rev-vdW-DF2 predicts that the (001) facet of RhV<sub>4</sub> (C2/m) (film thickness 10.5 Å) has a work function of 4.02 eV.
r²SCAN predicts that the (11-20) facet of Ga<sub>2</sub>Ru<sub>3</sub>V<sub>3</sub> (R3m) (film thickness 10.5 Å) has a work function of 4.63 eV.
HSE06 gives a thin film exposing the (100) face of In<sub>2</sub>ZnPd<sub>2</sub> (slab thickness of about 10 Å, indexed in the ordered cell, In atoms nearest the surface replaced with Tl) a work function of 4.33 eV.
PBEsol gives a neutral N vacancy in a sheet of UNI (24-atom cell) (remark: doubtful) a work function of 3.84 eV.